zinc-blende AlSb (110)/cubic GaSb (110) stack; r2SCAN+rVV10 with HSE06 band edges; band offset VBM(AlSb) − VBM(GaSb) -0.490 eV; band offset CBM(AlSb) − CBM(GaSb) 0.450 eV; vs experiment: the interface of GaSb with AlSb: valence band offset = 0.4 eV (in size, superlattice, photoemission), conduction band offset = 0.5 eV (AlSb's edge is the higher, superlattice)
P41212 SiO2(100) on Pnma Ca2SiO4(100); r2SCAN+rVV10 with HSE06 band edges; band offset VBM(SiO2) − VBM(Ca2SiO4) -1.26 eV; band offset CBM(SiO2) − CBM(Ca2SiO4) 0.363 eV
Fm-3m SrF2(110) on P-4m2 AlInAs2(100) [zincblende (110)]; r2SCAN+rVV10 with HSE06 band edges; band offset VBM(SrF2) − VBM(AlInAs2) -5.85 eV; band offset CBM(SrF2) − CBM(AlInAs2) 1.82 eV
cubic NaBr (100)/orthorhombic Sr2PdO3 (001) stack; r2SCAN+rVV10 with HSE06 band edges; band offset VBM(NaBr) − VBM(Sr2PdO3) -1.75 eV; band offset CBM(NaBr) − CBM(Sr2PdO3) 1.55 eV
cubic BeSe (110)/monoclinic ScAl3N4 (010) [wurtzite (11-20)] stack; r2SCAN+rVV10 with HSE06 band edges; band offset VBM(BeSe) − VBM(ScAl3N4) 1.35 eV; band offset CBM(BeSe) − CBM(ScAl3N4) -0.359 eV
Fm-3m CdO(100) on P3121 GaPO4(10-12); r2SCAN+rVV10 with HSE06 band edges; band offset VBM(CdO) − VBM(GaPO4) 1.45 eV; band offset CBM(CdO) − CBM(GaPO4) -4.38 eV
Pnma YAlO3(001) on R-3c LaAlO3(11-20); r2SCAN+rVV10 with HSE06 band edges; band offset VBM(YAlO3) − VBM(LaAlO3) -0.0668 eV; band offset CBM(YAlO3) − CBM(LaAlO3) 2.05 eV
P42/mnm MgF2(100) on Cmcm CaPtO3(010); r2SCAN+rVV10 with HSE06 band edges; band offset VBM(MgF2) − VBM(CaPtO3) -2.47 eV; band offset CBM(MgF2) − CBM(CaPtO3) 4.05 eV
zircon-type TaBO4 (110)/orthorhombic MoO3 (100) stack; r2SCAN+rVV10 with HSE06 band edges; band offset VBM(TaBO4) − VBM(MoO3) 0.257 eV; band offset CBM(TaBO4) − CBM(MoO3) 2.35 eV
I41/a CaMoO4(001) on P42/nmc ZrO2(100), fit 2; r2SCAN+rVV10 with HSE06 band edges; band offset VBM(CaMoO4) − VBM(ZrO2) -0.721 eV; band offset CBM(CaMoO4) − CBM(ZrO2) -1.59 eV
cubic MgS (100)/spinel MgSc2S4 (110) stack; r2SCAN+rVV10 with HSE06 band edges; band offset VBM(MgS) − VBM(MgSc2S4) 0.0236 eV; band offset CBM(MgS) − CBM(MgSc2S4) 1.25 eV
rhombohedral AlF3 (01-12)/cubic HfO2 (110) stack; r2SCAN+rVV10 with HSE06 band edges; band offset VBM(AlF3) − VBM(HfO2) -7.74 eV; band offset CBM(AlF3) − CBM(HfO2) -2.42 eV